r2SCAN+SOC gives Hf1 Nb2 Se5 Te1 (space group Cm, monoclinic) (remark: doubtful: it includes the strain energy of another functional's geometry) a formation energy per atom of -1.0 eV atom⁻¹.
OFR2 predicts that Mg3 Ni1 Rh2 (space group Cmmm, orthorhombic) has a density of electronic states g(E) within roughly 0.2 eV on either side of the Fermi level of 0.476 states/eV per atom.
MACE-MPA-0 (machine-learned potential) predicts that Ag1 Cd1 Cu1 Sn1 Te4 (space group I-4, tetragonal) (cell parameters taken from AgCuZnSnTe4) (remark: without LO-TO splitting) has a maximum zone-center phonon frequency (no LO-TO splitting) of 181 cm^-1.
RPA@r2SCAN predicts that Ga1 Ni1 Ru1 Sc1 (space group F-43m, cubic) has a formation energy per atom of -0.6 eV atom⁻¹.